formula & symmetry & functional & result \\
\hline
Ir$_{3}$Ba$_{2}$O$_{8}$ & #12 & DFT-HSE06 & calculated smallest direct gap 1.39 eV \\
NpCrCl$_{6}$ & #12 & DFT-HSE06 & calculated smallest direct gap 1.31 eV \\
SrGeSe$_{2}$ & #15 & DFT-HSE06 & calculated smallest direct gap 1.94 eV; calculated energy gap including spin-orbit interaction 1.83 eV \\
C$_{6}$H$_{6}$CuN$_{2}$O$_{4}$ & #15 & DFT-HSE06 & calculated smallest direct gap 3.77 eV \\